formula; symmetry; case; method; bulk resistivity at room temperature [micro-ohm cm]
tetragonal NbNiSi; #139; in the ZrNiSi lattice; PBEsol; 37.0